- ε-InSe, substitutional chromium on the indium site (site 1 of 2), x_Cr = 25%: PBEsol+DMFT largest lasting moment of a d shell in the paramagnet 4.150 μB, largest instantaneous moment of a d shell 4.265 μB
- RbCrSe2 (space group P-3m1, no. 164), substitutional iodine on the selenium site, substituted fraction x = 1/18: PBEsol+DMFT largest lasting moment of a d shell in the paramagnet 3.598 μB, largest instantaneous moment of a d shell 3.756 μB